{"compound": "gaseous GeCl2(NH3)", "system": "name: amminedichlorogermanium", "method": "ωB97M-V//ωB97X-D3(BJ)", "Ge 4p character of the added electron's orbital in the dissociated anion [%]": 86, "Cl 3p character of the added electron's orbital in the dissociated anion [%]": 11, "r.m.s. radius of the captured electron's orbital in the anion after dissociation [Å]": 1.9}
{"compound": "amorphous In2O3", "system": "In atom (neighbours O at 2.05, 2.13, 2.16, 2.17 and 2.37 Å; H at 1.93 Å; nearest metal In at 3.03 Å; 1.93 Å from the defect) at interstitial H (charge -1; as H on metal; nearest metals In at 1.9 Å, In at 2.0 Å, In at 2.9 Å, In at 3.0 Å and In at 3.2 Å)", "method": "DFT-r2SCAN", "remark": "such values missed their lab check, which had only other elements; a learned potential made the glass; usually not the lowest form at this charge", "¹¹⁵In NMR quadrupolar coupling parameter C_Q [MHz]": 250, "electric-field-gradient (EFG) asymmetry η": 0.72}
{"compound": "amorphous 2:1:1 indium-gallium-zinc oxide", "system": "In atom (bonded to 5 O; 3.77 Å from the defect) at interstitial H (charge -1; as H on metal; nearest metals In at 1.8 Å, Ga at 2.6 Å, Zn at 2.7 Å, Zn at 2.7 Å and In at 2.7 Å)", "method": "DFT-r2SCAN", "remark": "such values missed their lab check, which had only other elements; a learned potential made the glass; usually not the lowest form at this charge; includes a lasting rearrangement of the glass", "¹¹⁵In NMR quadrupolar coupling parameter C_Q [MHz]": 275, "electric-field-gradient (EFG) asymmetry η": 0.78}
{"compound": "amorphous 1:3:2 indium-gallium-zinc oxide", "system": "O atom (bonded to 1 In, 1 Ga and 1 Zn; 2.56 Å from the defect) at an O vacancy holding two H (charge 0; as two H on metals; the missing O was bonded to 1 In, 1 Ga and 2 Zn; nearest metals Zn at 1.7 Å, Ga at 1.9 Å, Zn at 2.3 Å, In at 2.4 Å and Zn at 3.5 Å)", "method": "HSE06 on r2SCAN geometries", "remark": "such values missed their lab check; a learned potential made the glass", "C_Q (e²qQ/h) of ¹⁷O [MHz]": 5.71}
{"compound": "(001)-oriented polar orthorhombic Hf0.5Zr0.5O2 (space group Pca2_1) between short-circuited oxygen-terminated RuO2(100) electrodes", "system": "8 cation planes thick, ordered alloy, rutile RuO2 strained to fit the film, abrupt single-domain model, polarization counted from cubic fluorite, polarized from bottom to top, with one O moved from the film's outermost layer into the electrode at the bottom interface, one per 79 Å², neutral cell", "method": "r2SCAN+rVV10", "remark": "not checked against measurements; includes a change in the film far from the defect; an unfinished lab check has two electrodes in the wrong order; the film became distorted at an interface", "reaction energy for oxygen transfer from the film into the electrode [eV]": 3.91}
{"compound": "pseudomorphic Rh on Ir(100)", "method": "RPBE", "remark": "the same calculation in r2SCAN+rVV10 missed its lab check on wetting", "formation energy per atom of monolayer 1 relative to the unstrained bulk metal (negative = wetting) [eV]": -0.30, "layer 2 addition energy per atom, relative to the equilibrium bulk metal [eV]": 0.06, "layer 3 addition energy per atom, relative to the equilibrium bulk metal [eV]": 0.00, "Δγ = (EML/sub − E_sub − N E_bulk)/A [J/m2]": -0.63, "energy released per atom on forming the first monolayer from free gas-phase atoms (positive if exothermic) [eV]": 5.28, "E_buried − E_overlayer per film atom, for the first monolayer under the top substrate layer [eV]": 0.31}
{"compound": "amorphous phase of Si2N2O", "system": "one N2 molecule, most stable site in a single supercell, center 2.48 Å from the nearest unperturbed host atom, shortest guest–host distance d(N–O) = 2.48 Å", "method": "r2SCAN on r2SCAN+rVV10 geometries", "remark": "not checked against measurements; a learned potential made the glass; for the intact gas, which may also react with the glass", "solution energy (relative to the free gas, negative if bound) [eV]": 0.92}
{"compound": "gas-phase ion-pair formation e⁻ + AlMe2(CH2SiMe3) → AlMe2⁺ + CH2SiMe3⁻ + e⁻", "method": "B2GP-PLYP-D3(BJ)//ωB97X-D3(BJ)", "remark": "not checked against measurements", "thermodynamic energy threshold E_thr at 0 K [eV]": 8.88}
{"compound": "chlorine-terminated Si(001)-2×1 surface", "system": "reaction H2(g) + Cl* → H* + HCl(g) (exchange with a surface group; the two bonds swap partners) at a surface Ge atom next to Si, 2.36 nm² slab cell", "method": "rev-vdW-DF2//r2SCAN+rVV10", "remark": "not checked against measurements; other bonds change too", "transition-state energy relative to the adsorbed state [eV]": 1.63, "energy of the transition state above the separated reactants [eV]": 1.59, "ΔE‡_rev (adsorbed products) [eV]": 1.17}
{"compound": "4H-silicon carbide", "system": "C-site vacancy, 4H polytype, charge +2, on the C site with 4 Si at 1.89 Å, atom: Si with 3 C at 1.85 Å, 2.0 Å from the defect", "method": "DFT-r2SCAN", "remark": "the vacancy's electrons may be shared out unevenly", "ground-state partial charge on silicon from Bader analysis [e]": 2.22, "defect-induced change in the Bader charge on silicon [e]": -0.51}
{"compound": "h-BN", "space_group": "P63/mmc", "system": "Re on B's site", "method": "DD-RSH-CAM", "ZPL of the conduction-band-to-defect transition (initial charge state +1) [eV]": 3.71, "Franck-Condon shift dFC for capture of an electron by a center of charge +1 [eV]": 0.48, "mean phonon energy ħω for electron capture at q = +1 [meV]": 119, "classical electron capture barrier for charge state +1 [eV]": 5.39, "peak photon energy emitted if electron capture by the +1 charge state is radiative [eV]": 3.23, "emission FWHM at 300 K for electron capture in charge state +1 [eV]": 0.57}
{"compound": "clean Ir(111) surface", "system": "Cl atom (bonded to Mo, and to Ir of the surface; Cl-Mo 2.57 Å, Cl-surface Ir 2.38 Å; one of 2 alike) of intact adsorbed MoOCl4, adsorbed at an areal density of 0.98/nm²", "method": "r2SCAN ΔSCF on r2SCAN+rVV10 geometries", "remark": "not checked against measurements; partly dissociated, with a bond stretched by over 18%; at best metastable, as a reacted form is lower", "chemical shift of the chlorine 2p3/2 binding energy relative to chlorine bonded to molybdenum in MoOCl4 vapour, corrected by adding the work function of the adsorbate-free surface [eV]": -2.22, "initial-state component of the Cl 2p3/2 binding energy shift with respect to Cl bound to Mo in gaseous MoOCl4, vacuum-referenced by adding the adsorbate-free surface's work function [eV]": 0.24, "electronic relaxation part of the work-function-corrected chlorine 2p3/2 XPS shift vs. Cl attached to Mo in MoOCl4 vapour (Φ of the adsorbate-free surface added) [eV]": -2.46}
{"compound": "H-saturated Ge(100)-(2×1) dimer surface, one H per dimer atom", "system": "reaction Ge-H* + HfCl4 → Ge-Cl* + HfHCl3 (ligand's swap with surface hydrogen), 1.28 nm² slab cell", "method": "RPBE//r2SCAN+rVV10", "remark": "not checked against measurements", "transition-state energy relative to the adsorbed state [eV]": 0.96, "energy of the transition state above the separated reactants [eV]": 1.47, "ΔE‡_rev (adsorbed products) [eV]": 0.06, "maximum uphill energy along the full pathway through desorption, from any state to any later one [eV]": 1.47}
{"compound": "near-interfacial O-DB (backed by 2 Al, H added) in the amorphous Al2O3/1L-MoS2 stack", "system": "distance from interface 2 into the amorphous Al2O3: 2.0 Å", "method": "HISS", "remark": "one site in one model; a lower structure may be missing; a lower state of another sort isn't counted; not checked against measurements", "passivation reaction energy (negative if exothermic) exchanging atoms with H2 molecules (Fermi level at mid-gap of monolayer MoS2) [eV]": -2.54}
{"compound": "clean Mo(110) surface", "system": "one impact of a neutral 5 eV H atom, target at 0 K, bombarded at normal incidence, line of incidence 0.87 Å from Mo in the surface plane and 0.84 Å from Mo 2.1 Å beneath it, depth zero at the highest host atom, negative on the vacuum side", "method": "r2SCAN molecular dynamics", "remark": "the total energy wasn't well conserved; one trajectory, not a mean; leaves out the loss to the electrons, which may be larger", "projectile kinetic energy at 9.5 fs [eV]": 5.94, "projectile kinetic energy at 11.5 fs [eV]": 3.88, "projectile kinetic energy at 17.2 fs [eV]": 5.90, "projectile kinetic energy at 22.3 fs [eV]": 6.77, "projectile kinetic energy at 28 fs [eV]": 5.16, "projectile kinetic energy at 34.1 fs [eV]": 4.77}
{"compound": "amorphous HfO2 with 6.7×10¹⁴ OH/cm²", "system": "reaction [C4H9O3P]H* + Hf(MeCp)2Me(OMe) → [C4H9O3P]Hf(MeCp)2(OMe)* + CH4 (Hf(MeCp)2Me(OMe) = methoxo(methyl)bis(methylcyclopentadienyl)hafnium) at a full inhibitor layer of butylphosphonic acid (bound by BuPO3H2 + OH* → PC4H10O3* + H2O; 3.3 per nm²), less one molecule per cell,, 1.19 nm² supercell, gas pressure 10 Pa", "method": "transition-state theory on optB88-vdW//r2SCAN+rVV10", "remark": "not checked against measurements; an unconfirmed saddle; one patch of a glass that a learned potential made; with estimated vibrations", "log10(net TOF / s⁻¹) at 150 °C, without competing reactions": 0.7, "log10(net TOF / s⁻¹) at 250 °C, without competing reactions": 1.8, "log10(net TOF / s⁻¹) at 350 °C, without competing reactions": 1.3}